Q: What does r2SCAN+rVV10 give for free-standing Al2O3(001) (θ parent phase, C2/m, thickness of 6 cation layers) (planes indexed in a 11.8 × 2.9 × 5.6 Å lattice, (2×1) surface mesh, loading of 1 NH3/34 Å² on each face) (remark: not checked against measurements)?
A: The surface stress along the 5.81 Å cell edge (tensile positive) is 2.59 N/m, the surface stress f⊥ (perpendicular to the 5.81 Å cell edge, positive for tension) is -2.52 N/m and the absolute off-diagonal component of the surface stress tensor, with one axis along the 5.81 Å cell edge is 0.02 N/m.